First-principles data

Compound & Space group & System & Method & Remark & Result & measured \\
\hline
B2 MnPd & - & +2.4% biaxial strain in the (001) plane, other dimensions held & PBEsol+DMFT & not the ground state & largest lasting moment of a d shell in the paramagnet 3.987 μB; largest instantaneous moment of a d shell 4.062 μB & - \\
WPtNi2Al4 & R3m & - & EAM (force field) & - & lowest optical phonon at the zone centre (negative if imaginary) 11.52 cm⁻¹ & - \\
CCrGaV & No. 164 & - & DFT (PBEsol) & - & density of states within about 0.2 eV of the Fermi level 0.580 states/eV per atom; shear modulus (Hill average) 134.8 GPa; Young's modulus (Hill average) 330.3 GPa; elastic constant C11 362.4 GPa; elastic constant C12 94.26 GPa; elastic constant C13 136.3 GPa & - \\
Cs2UO4 (caesium uranate) & No. 65 & +3% uniaxial strain along [100], other dimensions held & hybrid DFT (HSE06) & - & mean distance to the nearest neighbour 2.307 Å; shortest distance from Cs to its first shell of neighbours 3.029 Å; longest distance from Cs to its first shell of neighbours 3.135 Å & - \\
Y5NiSe4 & I4/m & +1.6% biaxial strain in the (001) plane & SOGGA & - & calculated band gap 0.00 eV & - \\
AgAu2Ga2La & No. 164 & - & DFT (r2SCAN) & - & volume 20.6 Å³ per atom & - \\
H6PdRb2 & No. 225 & -1% biaxial strain in the (001) plane & PET-OMat-S+D3(BJ) (machine-learned potential) & - & volume 16.4 Å³ per atom & - \\
LiNbO3-type zinc tin trioxide & No. 161 & - & DFT (PBEsol) & - & volume 11.3 Å³ per atom & - \\
CrN4V2W & No. 187 & -3% uniaxial strain along [0001] & DFT (PBEsol) & - & volume 8.6 Å³ per atom & - \\
beta-tin elemental silicon & - & - & DFT-LDA & - & reflectance at 589 nm 69.95 %; refractive index at 589 nm 4.649; refractive index at 193 nm 0.406; extinction coefficient at 193 nm 2.782 & Si (Fd-3m): refractive index = 3.4 (infrared) \\
Cu2ErLaSi2 & No. 164 & - & DFT (PBEsol) & - & net magnetic moment 0.45 μB per atom & - \\
AlGaSe2 & No. 187 & -3% biaxial strain in the (0001) plane, other dimensions held & r²SCAN+D3(BJ) & - & hole mass (harmonic mean over directions) 0.406 m_e; median energy of the optical transitions 5.535 eV; energy relative to the unstrained cell 19.75 meV/atom; mean in-plane stress, positive in tension -4.454 GPa & - \\